{"formula": "K2MnCr2Se6", "sg": "C2/m", "xc": "r2SCAN+rVV10", "electron m* at 5° relative to the c axis [m_e]": 1.7, "me* perpendicular to that axis [m_e]": 0.95}